Simulation summary

According to vdW-DF-cx, Al5CoNi4 (space group P4/m, tetragonal) has a mean density of states in a window of roughly ±0.2 eV centred on E_F of 0.510 states/eV per atom and a highest spin moment of any atom of 0.000 Bohr magnetons.
According to WC, C2GeSi2Sn (100) (space group I-4m2, tetragonal) (6.9 Å film) has a mean density of states in a window of roughly ±0.2 eV centred on E_F of 0.249 states/eV per atom.
According to PBEsol, CuRu (10-10) (space group R-3m, rhombohedral) (6.0 Å film) (remark: doubtful) has a mean density of states in a window of roughly ±0.2 eV centred on E_F of 1.341 states/eV per atom.
According to LDA (VWN), ReRu (11-20) (space group R-3m, rhombohedral) (9.5 Å film) has a mean density of states in a window of roughly ±0.2 eV centred on E_F of 1.020 states/eV per atom.
According to PBEsol, the (110) surface of ZrTaSi4 (space group F222) (8.5 Å film) has a mean density of states in a window of roughly ±0.2 eV centred on E_F of 0.504 states/eV per atom.
At the PBE level, the (001) surface of orthorhombic MnP (space group Pnma) (8.8 Å film) shows a mean density of states in a window of roughly ±0.2 eV centred on E_F of 0.633 states/eV per atom, a spin polarisation near the Fermi level of -37.87 % and a highest spin moment of any atom of 2.255 Bohr magnetons.
According to WC, the (001) surface of α-ZrSi (space group Pnma) (5.3 Å film) has a mean density of states in a window of roughly ±0.2 eV centred on E_F of 1.033 states/eV per atom.
At the PBEsol level, a film, in (0001) orientation, of Mg3Sn (about 13 Å thick, with Cd for the outermost Mg) shows a mean density of states in a window of roughly ±0.2 eV centred on E_F of 0.335 states/eV per atom.
At the PBE level, AlCu (space group R-3m, rhombohedral) shows a mean density of states in a window of roughly ±0.2 eV centred on E_F of 0.333 states/eV per atom.
At the PBE+D3(BJ) level, Hf3S5Te (space group Cm, monoclinic) (remark: doubtful) shows a mean density of states in a window of roughly ±0.2 eV centred on E_F of 0.103 states/eV per atom.
According to PBE, MnNb (10-10) (space group R-3m, rhombohedral) (5.2 Å film) (remark: doubtful) has a mean density of states in a window of roughly ±0.2 eV centred on E_F of 1.249 states/eV per atom.
According to PBE, PtZnZr2 (110) (space group P4mm, tetragonal) (9.5 Å film) has a mean density of states in a window of roughly ±0.2 eV centred on E_F of 0.681 states/eV per atom.
According to PBEsol, ordered PdGe0.5Si0.5 (space group P21/m, monoclinic) has a mean density of states in a window of roughly ±0.2 eV centred on E_F of 0.286 states/eV per atom.
According to LDA, a film, in (111) orientation, of Cu (about 10 Å thick, with In for the outermost Cu) has a mean density of states in a window of roughly ±0.2 eV centred on E_F of 0.284 states/eV per atom.
According to PBEsol, C54 Si2Ti (001) (space group Fddd, orthorhombic) (10.7 Å film) has a mean density of states in a window of roughly ±0.2 eV centred on E_F of 0.603 states/eV per atom.
According to PBEsol, the (001) surface of Au3Cd2 (space group C2/m) (9.5 Å film) (remark: doubtful: the k-mesh, or the interpolation on it, may be too coarse) has a mean density of states in a window of roughly ±0.2 eV centred on E_F of 0.306 states/eV per atom.